Computed values

tetragonal TaW₆Al (P4/mmm, tetragonal), V_{W}⁰ (site 1 of 3), 32-atom cell, from the pure elements / DFT (r2SCAN) / ΔE_f 2.56 eV
triclinic ordered PbS₀.₆₂₅Se₀.₃₇₅ (P1̄, triclinic), V_{S}⁰ (site 2 of 3), 32-atom cell, from the pure elements / DFT (r2SCAN) / ΔE_f 2.42 eV
monoclinic ordered Sn₀.₁₈₇₅Si₀.₈₁₂₅ (Cm, monoclinic), V_{Si}⁰ (site 5 of 13), 32-atom cell, Si-rich / DFT (PBEsol) (remark: doubtful: it relaxed to a cell whose proportions differ from the given one's by over 8%) / ΔE_f 1.49 eV
orthorhombic Ga₂AlSb₃ (Pmm2, orthorhombic), Al_{Ga}⁰ (site 2 of 3), 24-atom cell, from the pure elements / SevenNet-l3i5+D3(BJ) (machine-learned potential) / ΔE_f 0.01 eV
tetragonal Sc₃In₂Al (P4/mmm, tetragonal), V_{Sc}⁰ (next to 8 In and 4 Sc), 24-atom cell, from the pure elements / DFT (r2SCAN) / ΔE_f 1.30 eV
triclinic NiV₂F₁₂ (P1̄, triclinic), Vac_{F}⁰ (site 3 of 6), 45-atom cell, from the pure elements / DFT (r2SCAN) (remark: doubtful: it includes the strain energy of another functional's geometry) / ΔE_f 2.98 eV
orthorhombic NbMoSn₂S₈ (Pmm2, orthorhombic), V_{S}⁰ (next to 1 Nb and 2 Sn), 24-atom cell, from the pure elements / rVV10 / ΔE_f -0.29 eV
LaCoIrGe2 (I-4m2), neutral Co-on-Ge antisite, 25-atom cell, from the pure elements / N12 (remark: doubtful: it includes the strain energy of another functional's geometry) / ΔE_f 2.16 eV